| Compound | Case | Theory | Remark | Ru 3d5/2 chemical shift referenced to the substrate's own Ru 3d5/2 line [eV] | Ru 3d5/2 initial-state shift vs. the substrate line [eV] | Final-state relaxation term in BE(Ru 3d5/2) − BE(substrate Ru 3d5/2) [eV] |
|---|---|---|---|---|---|---|
| clean RuAl(110) slab | surface Ru atom (bonded to 6 Al and 4 Ru, and to O of the adsorbate; level with the adsorbate-free surface's top heavy atom; one of 2 alike) beside reacted RuO4 (split into O2Ru (on Al and Ru) and 2 × O (on Al and Ru)), coverage 1.00 per nm² | r2SCAN ΔSCF on r2SCAN+rVV10 geometries | its lab check passed, but had no case like this; other products may be lower | 0.33 | 0.45 | -0.12 |